Formula & Space group & Case & Functional & Remark & Result \\
\hline
CoPt2Ni2Si4 & P3m1 & (11-20) surface, 3.9 Å film & DFT-r2SCAN & - & density of states within about 0.2 eV of the Fermi level 0.738 states/eV per atom \\
FeIr$_{3}$ & #221 & molybdenum replacing iron, 1/8 substitution & AM05 & - & density of states within about 0.4 eV of the Fermi level 1.147 states/eV per atom; spin polarisation near the Fermi level 13.27 %; net spin moment of the cell 21.96 μB; largest spin moment on one atom 2.782 μB \\
Y$_{3}$AgZn$_{2}$ & #123 & (101) face, 10.1 Å thick & HISS & - & density of states within about 0.2 eV of the Fermi level 0.677 states/eV per atom \\
CaAuP & #194 & (11$\bar{2}$0) face, 6.3 Å thick & DFT-r2SCAN & - & mean distance to the nearest neighbour 2.591 Å; distance between the film's outermost nuclei 4.667 Å; shortest distance between two atoms 2.402 Å \\
CsRb4Br5 & I4/mmm & (110) surface, 3.5 Å film & DFT-PBEsol & - & ionization potential 5.63 eV \\
Pt7Cu & Fm-3m & Sc substituting for Cu, 1 in 4 & DFT-r2SCAN & doubtful & density of states within about 0.4 eV of the Fermi level 1.047 states/eV per atom \\
Zr$_{4}$In$_{2}$N & #141 & molybdenum replacing zirconium (14-fold site), 1/16 substitution & DFT-PBEsol & - & density of states within about 0.4 eV of the Fermi level 0.642 states/eV per atom \\
CaPtGe & Imm2 & (100) surface, 6.5 Å film & DFT-PBEsol & - & surface energy 1.20 J/m² \\
Ti$_{2}$Te$_{3}$ & #148 & neutral vacancy on the titanium sublattice (6-fold site), Te-rich case, periodic cell with 30 atoms & DFT-PBEsol & - & formation energy -0.14 eV \\
Ba$_{6}$NO$_{3}$F$_{2}$ & #12 & (010) face, 11.7 Å thick & vdW-DF-C09 & - & density of states within about 0.2 eV of the Fermi level 0.278 states/eV per atom \\
In$_{3}$Ga$_{3}$As$_{2}$Sb$_{4}$ & #25 & silicon replacing gallium (site 1 of 3), 1/6 substitution & optB88-vdW & doubtful & substitution energy 1.07 eV \\
CaPt2Ga2 & P4/nmm & (100) surface, 6.1 Å film & r²SCAN+rVV10 & - & computed band gap 0.00 eV \\
HfNb2MoC4 & C2/m & (010) surface, 7.9 Å film & r²SCAN+SOC & - & density of states within about 0.2 eV of the Fermi level 0.484 states/eV per atom \\
ZrTiSn & I4/mmm & (100) surface, 5.9 Å film & DFT-HSE06 & doubtful & largest spin moment on one atom 1.671 μB \\
HfTa$_{3}$N$_{6}$ & #11 & neutral vacancy on the tantalum sublattice (site 1 of 3), 40 atoms per supercell & DFT-r2SCAN & - & density of states within about 0.4 eV of the Fermi level 0.173 states/eV per atom \\
Zr$_{4}$TiNbN$_{6}$ & #156 & oxygen replacing nitrogen (site 2 of 6), 1/24 substitution & DFT-PBEsol & doubtful: the cell isn't fully relaxed & density of states within about 0.4 eV of the Fermi level 0.375 states/eV per atom \\
Ba2Cu4Zn5 & C2/m & (100) surface, 10.2 Å film & DFT-r2SCAN & - & surface energy 1.00 J/m² \\
Mo$_{5}$Se$_{8}$Te$_{2}$ & #8 & - & rVV10 & - & hole mass (harmonic mean over directions) 1.085 m_e \\
pyroxene-type BiGaO$_{3}$ & - & (001) face, 19.8 Å thick & DFT-r2SCAN & - & electron affinity 2.52 eV \\
TiMo$_{6}$Co & #12 & neutral titanium antisite on the molybdenum site (next to 3 Co, 10 Mo and 1 Ti), 24 atoms per supercell & r²SCAN+rVV10 & - & density of states within about 0.4 eV of the Fermi level 0.713 states/eV per atom; spin polarisation near the Fermi level 11.03 %; net spin moment of the cell 6.144 μB; largest spin moment on one atom 1.847 μB \\
Ni9Ga2As & P4/mmm & neutral Ni-on-Ga antisite, 48-atom cell, from the pure elements & PET-OMat-S (machine-learned potential) & - & formation energy 1.52 eV \\
Ti$_{4}$CuAl$_{3}$ & #156 & indium replacing aluminum (next to 9 Al and 3 Cu), 1/12 substitution & DFT-PBEsol & - & density of states within about 0.4 eV of the Fermi level 0.885 states/eV per atom \\
SrAu$_{4}$Sn & #216 & neutral gold antisite on the tin site, relative to the pure elements, supercell of 24 atoms & AM05 & doubtful: it includes the strain energy of another functional's geometry & formation energy 0.35 eV \\
TaNbCo$_{3}$Al$_{3}$ & #99 & - & MS1 & doubtful: a missing or small moment may come from starting with too little spin, or none & density of states within about 0.4 eV of the Fermi level 0.796 states/eV per atom \\